rev-vdW-DF2 predicts that the reaction SiF3N(CH3)2* → SiF2N(CH3)2* + F* on Si-terminated NiSi2(111) (remark: not checked against measurements) has a reaction energy E$_{rxn}$, non-interacting separate adsorbates of -0.47 eV. PBEsol gives LaPdGa6 (P4/mmm) (r2SCAN structure) a ⟨v$_F$⟩ of 7.44 ×10⁵ m/s. LAK on r²SCAN geometries predicts that a Zn atom (bonded to 4 O; 1.99 Å from the defect) at an O vacancy (charge +2; the missing O was bonded to 2 In, 1 Ga and 1 Zn; nearest metals Ga at 2.0 Å, Zn at 2.0 Å, In at 2.2 Å, In at 2.7 Å and In at 2.8 Å) in amorphous InGaZnO4 of low density (5.53 g/cm³) (remark: such values missed their lab check; a learned potential made the glass) has an electric quadrupole interaction constant C_Q(⁶⁷Zn) of 22.5 MHz. CCSD(T)//ωB97X-D3(BJ) predicts that gaseous Ir(O2CH) (name: (formato)iridium) (remark: not checked against measurements; a ground state's spin is unsure; spin-contaminated) has an adiabatic electron affinity EA_ad (anion undergoes rearrangement) of 2.11 eV and a vertical electron detachment energy of the rearranged anion of 2.52 eV.